Computed values

Crystal & Space group & System & Theory & Result \\
\hline
γ-Y$_2$Si$_2$O$_7$ & - & cobalt interstitial defect (Co$_\text{i}$) & r2SCAN, against HSE06's band edges & depth of the donor charge transition level from the CBM 1.73 eV; acceptor level above the VBM 5.39 eV; energy separation between the deepest defect level and the nearest band edge 2.94 eV \\
liberite (Li$_2$BeSiO$_4$) & - & element: Li & r2SCAN+rVV10, harmonic & frequency of the lowest-lying optic mode at the Brillouin-zone centre (r²SCAN, imaginary taken as negative) 208 cm⁻¹; r2SCAN wavenumber of the highest optical mode at Γ excluding the non-analytical term 985 cm⁻¹; lowest wavenumber of the cell-doubling phonons calculated with r2SCAN (negative if imaginary) 152 cm⁻¹; r2SCAN imaginary soft-mode frequency (most negative value, 0 if none) 0 cm⁻¹; upper limit of the r2SCAN phonon spectrum 1072 cm⁻¹; mean phonon wavenumber at the r²SCAN level 532 cm⁻¹ \\
Al$_4$SnBi$_2$Te & I$\bar{4}$2m, No. 121 & - & an optimally tuned hybrid with spin-orbit coupling & calculated band gap 0.71 eV \\
Bi3AsSe3 & P21/m & - & r²SCAN & ΔH$_f$ -0.27 eV per atom \\
(11$\bar{2}$0)-oriented Co$_2$AlSi$_2$ surface & P$\bar{3}$m1, No. 164 & - & RPBE & E$_{ad}$ of H using RPBE -0.39 eV; *CO adsorption energy ΔE from RPBE -1.62 eV; ΔE_H* − ΔE_CO* from RPBE 1.24 eV \\
(011)-oriented ordered BeSnSb$_{0.125}$As$_{1.5}$P$_{0.375}$ surface & C2, No. 5 & - & r²SCAN & γ$_{surf}$ 0.86 J m⁻² \\
AgHg$_2$GaTe$_4$ & I$\bar{4}$2m, No. 121 & - & r2SCAN+rVV10 & shear modulus 15 GPa; modulus of elasticity in tension 41 GPa \\
Cs2SeS & Imm2 & - & G₀W₀@r2SCAN (with r2SCAN's spin-orbit coupling added) & calculated minimum direct band gap (G0W0+SOC) 3.99 eV; lowest direct bandgap relative to the fundamental bandgap (one-shot GW with spin-orbit interaction) 0.24 eV \\
Sr$_{26}$PbO$_{27}$ & Fm$\bar{3}$m, No. 225 & - & r2SCAN0 & lowest optical phonon frequency at Γ 38 cm⁻¹; maximum zone-center phonon frequency without the nonanalytic correction 461 cm⁻¹ \\
(101)-oriented Si$_3$C surface & P$\bar{4}$m2, No. 115 & - & r2SCAN+rVV10 & γ$_{surf}$ 0.91 J m⁻² \\
BaGe5 & Imma & - & r²SCAN & ΔH$_f$ -0.19 eV per atom \\
tetragonal SrMoO$_4$ & - & - & HSE06 & calculated minimum direct band gap 5.25 eV \\